r2SCAN+U run on Li₂CrV(P₂O₇)₂ [P1] finished: mean Bader charge on lithium atoms = 0.92 e, mean Bader charge on chromium atoms = 2.01 e, mean Bader charge on vanadium atoms = 2.07 e, mean Bader charge on phosphorus atoms = 3.89 e, mean Bader charge on oxygen atoms = -1.53 e